Computed values

r²SCAN+rVV10 predicts that the reaction H(surface) + HCl(g) → Cl(surface) + H2(g) on 4H-SiC(0001), with one H on each top Si atom, after replacing 9.2 H per nm² by Cl (0.98 nm² cell) (remark: this method missed its lab check on metals; a rebuilt layer, which a real surface needn't reach; on the hexagonally stacked one of this polytype's two terraces) has a mean ΔE_rxn from zero up to this coverage of -0.69 eV and an avg. reaction energy, initial coverage 6.1 nm⁻², final coverage as stated of -0.35 eV.
r²SCAN+rVV10 gives the reaction 1/2 I2(g) → I(surface) on ZrN (100) surface, bare before adsorption, with 9.5 × 10¹⁴ I atoms/cm² adsorbed (0.84 nm² cell) (remark: not checked against measurements) a mean ΔE_rxn from zero up to this coverage of -1.54 eV and an avg. reaction energy, initial coverage 7.2 nm⁻², final coverage as stated of 0.11 eV.
rev-vdW-DF2//r²SCAN+rVV10 predicts that the reaction O(surface) + H2S(g) → S(surface) + H2O(g) on initially bare rutile SnO2(110), after replacing 3.1 O per nm² by S (1.29 nm² cell) (remark: not checked against measurements; sensitive to the slab's thickness) has a mean ΔE_rxn from zero up to this coverage of -0.58 eV and an avg. reaction energy, initial coverage 2.3 nm⁻², final coverage as stated of -0.48 eV.
rev-vdW-DF2//r²SCAN+rVV10 predicts that the reaction 1/2 Cl2(g) → Cl(surface) on initially bare Ta(110), after adsorbing 3.3 Cl per nm² (0.92 nm² cell) (remark: r2SCAN+rVV10 missed its lab check) has a mean ΔE_rxn from zero up to this coverage of -3.42 eV and an avg. reaction energy, initial coverage 1.1 nm⁻², final coverage as stated of -3.45 eV.
HSE06//r²SCAN+rVV10 predicts that the reaction HBr(g) → Br(surface) + 1/2 H2(g) on InP (110) surface, bare before adsorption, with 2.7 × 10¹⁴ Br atoms/cm² adsorbed (1.47 nm² cell) (remark: r2SCAN+rVV10 missed its lab check on metals; a rebuilt layer, which a real surface needn't reach) has a mean ΔE_rxn from zero up to this coverage of -1.02 eV.
(RPA+rSE)@PBEsol//r²SCAN+rVV10 predicts that the reaction OH(surface) + HCl(g) → Cl(surface) + H2O(g) on one-OH-one-H-per-dimer Ge(100)-(2×1) with all OH on the same side of the row, after 1.6 nm⁻² of the OH is displaced by Cl (1.28 nm² cell) (remark: r2SCAN+rVV10 missed its lab check on metals) has a mean ΔE_rxn from zero up to this coverage of -0.52 eV.
RPBE//r²SCAN+rVV10 gives the reaction S(g) → S(surface) on initially unpassivated gold (100) surface with sulfur adsorbed to an areal density of 0.7 atoms/nm² (1.34 nm² cell) (remark: r2SCAN+rVV10 missed its lab check) a mean ΔE_rxn from zero up to this coverage of -3.10 eV.
RPBE//r²SCAN+rVV10 gives the reaction O(surface) + 2 HF(g) → 2 F(surface) + H2O(g) on anatase-phase TiO₂(001) slab, bare at the start, after O → 2 F replacement at 3.1 O sites per nm² (1.28 nm² cell) (remark: not checked against measurements; the starting surface has a lower form) a mean ΔE_rxn from zero up to this coverage of -2.02 eV and an avg. reaction energy, initial coverage 1.6 nm⁻², final coverage as stated of -1.33 eV.
r²SCAN+rVV10 gives the reaction HBr(g) → Br(surface) + 1/2 H2(g) on initially bare Rh(111), after adsorbing 8.0 Br per nm² (0.75 nm² cell) (remark: this method missed its lab check; r2SCAN+rVV10's magnetism here may be an artefact) a mean ΔE_rxn from zero up to this coverage of -1.33 eV.
rev-vdW-DF2//r²SCAN+rVV10 gives the reaction Br(g) → Br(surface) on initially bare Ru(10-10), after adsorbing 1.1 Br per nm² (0.92 nm² cell) (remark: r2SCAN+rVV10 missed its lab check; r2SCAN+rVV10's magnetism here may be an artefact) a mean ΔE_rxn from zero up to this coverage of -3.74 eV.
HSE06//r²SCAN+rVV10 gives the reaction Br(surface) + 1/2 F2(g) → F(surface) + 1/2 Br2(g) on Si(100)-(2×1), with one Br on each dimer atom, after replacing 0.8 Br per nm² by F (1.18 nm² cell) (remark: r2SCAN+rVV10 missed its lab check on metals) a mean ΔE_rxn from zero up to this coverage of -2.60 eV.
RPBE//r²SCAN+rVV10 predicts that the reaction HBr(g) → HBr(surface, split or whole) on initially clean m-ZrO₂(001) with 11.2 HBr/nm² adsorbed (rearranged structure) (1.07 nm² cell) (remark: not checked against measurements; a rebuilt layer, which a real surface needn't reach) has a mean ΔE_rxn from zero up to this coverage of -0.57 eV and an avg. reaction energy, initial coverage 8.4 nm⁻², final coverage as stated of -0.50 eV.
r²SCAN+rVV10 gives the reaction O(surface) + 2 HBr(g) → 2 Br(surface) + H2O(g) on initially bare tetragonal SrTiO3(001), TiO2-ended, after replacing 5.0 O per nm² by 2 Br each (1.21 nm² cell) (remark: not checked against measurements; a rebuilt layer, which a real surface needn't reach) a mean ΔE_rxn from zero up to this coverage of -1.48 eV and an avg. reaction energy, initial coverage 2.5 nm⁻², final coverage as stated of -0.94 eV.
HSE06//r²SCAN+rVV10 predicts that the reaction HF(g) → HF(surface, split or whole) on hydroxylated α-Al2O3(1-102), with 4.1 terminal OH and 4.1 bridging OH per nm², after adsorbing 4.9 HF per nm² (1.22 nm² cell) (remark: not checked against measurements; the starting surface has a lower form) has a mean ΔE_rxn from zero up to this coverage of -1.93 eV and an avg. reaction energy, initial coverage 3.3 nm⁻², final coverage as stated of -1.46 eV.
rev-vdW-DF2//r²SCAN+rVV10 gives the reaction 1/2 S2(g) → S(surface) on initially unpassivated aluminum (100) surface with sulfur adsorbed to an areal density of 12.6 atoms/nm² (1.27 nm² cell) (remark: r2SCAN+rVV10 missed its lab check; a rebuilt layer, which a real surface needn't reach) a mean ΔE_rxn from zero up to this coverage of -2.58 eV and an avg. reaction energy, initial coverage 9.4 nm⁻², final coverage as stated of -2.73 eV.
RPBE//r²SCAN+rVV10 predicts that the reaction N(g) → N(surface) on initially bare Ir(100), after adsorbing 0.9 N per nm² (1.18 nm² cell) (remark: r2SCAN+rVV10 missed its lab check) has a mean ΔE_rxn from zero up to this coverage of -4.86 eV.
r²SCAN+rVV10 predicts that the reaction O(g) → O(surface) on initially unpassivated niobium (110) surface with oxygen adsorbed to an areal density of 4.3 atoms/nm² (0.92 nm² cell) (remark: this method missed its lab check) has a mean ΔE_rxn from zero up to this coverage of -8.08 eV.
rev-vdW-DF2//r²SCAN+rVV10 gives the reaction N(surface) + 3 HF(g) → 3 F(surface) + NH3(g) on GaN(101̄0) with Ga–F and N–H capping, one per top atom, after 1.0 N per nm² have each given way to 3 F (0.99 nm² cell) (remark: not checked against measurements; a rebuilt layer, which a real surface needn't reach) a mean ΔE_rxn from zero up to this coverage of -0.59 eV.
r²SCAN+rVV10 gives the reaction HF(g) → F(surface) + 1/2 H2(g) on rearranged form of bare C54-TiSi2(001), after adsorbing 3.8 F per nm² (1.57 nm² cell) (remark: not checked against measurements; a rebuilt layer, which a real surface needn't reach) a mean ΔE_rxn from zero up to this coverage of -1.79 eV.
rev-vdW-DF2//r²SCAN+rVV10 predicts that the reaction O(g) → O(surface) on initially clean NiSi(010) (Pnma setting, b the shortest axis) after adsorption of 21.3 O/nm² (1.13 nm² cell) (remark: not checked against measurements; a rebuilt layer, which a real surface needn't reach; the starting surface has a lower form) has a mean ΔE_rxn from zero up to this coverage of -6.91 eV.